DFT results

The (010) surface of TiNb2CN2 (space group Imm2) (8.7 Å film) was studied in PBEsol, where its work function equals 3.12 eV. Within MACE-MPA-0+D3(BJ) (machine-learned potential), Hf₃Se₅S (space group P31m, #157) is found to have a shear modulus (Hill average) of 27.47 GPa, a Young's modulus (Hill average) of 65.53 GPa, an elastic constant C11 of 120.5 GPa, an elastic constant C12 of 16.53 GPa, an elastic constant C13 of 8.96 GPa and an elastic constant C33 of 45.40 GPa. Within HSE06, the (111) surface of antifluorite Li2Se (space group Fm-3m) (10.3 Å film) is found to have a calculated band gap of 4.02 eV. Within r2SCAN, the (110) surface of MgCdSe2 (space group I-42d) (12.7 Å film) is found to have a calculated band gap of 2.44 eV. A neutral Te vacancy (site 1 of 4) in Sb₂Te₃ (space group Immm, #71) (in the tellurium-rich limit, using a cell of 30 atoms) was studied in PBEsol (remark: doubtful), where its formation energy equals 0.59 eV. Ag₁₀NiPdSn₄ (space group Fmm2, #42) was studied in PET-OMat-S (machine-learned potential), where its formation energy equals -0.05 eV/atom. HfSnGeSiO₈ (space group C2, #5) was studied in PBEsol, where its energy of mixing from Sn2GeSiO8 and Hf2GeSiO8 in the I-4 structure equals -7.187 meV/atom. Li substituting for Zn (site 1 of 2) in Ag3Zn3Ga2 (space group Amm2) (1 in 12) was studied in PBEsol, where its lattice constant a equals 4.588 Å, its lattice constant b equals 5.688 Å, its lattice constant c equals 9.512 Å, its mean distance from the doped site to its 12 nearest neighbours equals 2.783 Å and its change in volume per atom equals -0.406 %. Within PBE, Pb at the Ga position (site 3 of 3) in InGa₃N₄ (space group P3m1, #156) (1 of 12 replaced) is found to have a lattice constant a of 3.343 Å, a lattice constant c of 10.95 Å, a mean distance from the doped site to its 4 nearest neighbours of 2.234 Å and a change in volume per atom of 3.715 %. A neutral Ge vacancy (site 10 of 15) in Ge₁₅Si (space group P3m1, #156) (48-atom supercell) was studied in PBE (remark: doubtful), where its net spin moment of the cell equals 0.422 μB and its largest spin moment on one atom equals 0.025 μB. Within PBEsol, SrCu2S2 (space group I4/mmm) is found to have a volume of 17.1 Å³/atom. Within r²SCAN+rVV10, the (110) PdNiSi₂ surface (space group Pmm2, #25) (film thickness 6.8 Å) is found to have a work function of 4.88 eV.